First-principles data

- monoclinic PbLiI3 (P21/m): G0W0 with spin-orbit coupling calculated band gap 3.38 eV
- hexagonal Sn3ZnSr2 (P63/mmc): r2SCAN volume 30.4 Å³/atom
- orthorhombic CdRbBr3 (Pnma): r2SCAN+rVV10 shear modulus 11 GPa, Young's modulus 28 GPa
- hexagonal Cd4ThBa (P6/mmm): r2SCAN surface energy of the lowest termination of the easiest face 0.44 J/m²
- hexagonal BiSc2Te (P63/mmc): r2SCAN+rVV10 density 6.79 g/cm³, energy above competing phases 12 meV/atom, cohesive energy 4.49 eV/atom, states at Fermi level 0.61 per eV per atom
- (100)-oriented orthorhombic Pt2Pd3La surface (Cmmm): r2SCAN surface energy 1.57 J/m2
- cubic Sr4LiB3N6 (Im-3m): HSE06 calculated band gap 3.22 eV
- Mg8V5O16 (P1), (112) surface, on: cation, u: V 3: r2SCAN+U with 3 eV on V adsorption energy of CO on a metal or metalloid ion -0.54 eV
- CaMnGe2O6 (C2/c): r2SCAN+U elongation of the equilibrium shape 1.21, flatness of the equilibrium shape 1.212, share of the equilibrium shape on its main form of face 54 %, mean surface energy of the equilibrium shape 0.85 J/m², formation energy of a 5 nm particle -2.233 eV per atom, sphericity of the equilibrium shape 0.87
- hexagonal MgCa5 (P-62m): r2SCAN formation energy 0.01 eV/atom
- ScTi3N4 (Cmmm): LDA density 5.38 g/cm³, energy above competing phases 11 meV/atom, states at Fermi level 0.36 per eV per atom
- orthorhombic InMgY3 (Cmcm): r2SCAN formation energy -0.33 eV/atom
- tetragonal HgAg2GeSe4 (I-42m): r2SCAN formation energy -0.25 eV/atom
- brownmillerite In2Ba2O5, W-on-Ba substitution (WBa): the study of a defect in HSE06 (with r2SCAN's lattice and size correction) defect's deepest level by HSE06, from the nearer band edge 1.07 eV
- monoclinic HfY5N6 (C2/m): r2SCAN+rVV10 volume 13.9 Å³/atom
- ilmenite-type MnGeO3 (R-3): HSE06 calculated least direct gap 3.74 eV, density 5.60 g/cm³, energy above competing phases 9 meV/atom [measured: MnGeO3 (orthopyroxene (enstatite type), Pbca): density = 4.777 g/cm³ (X-ray lattice constants)]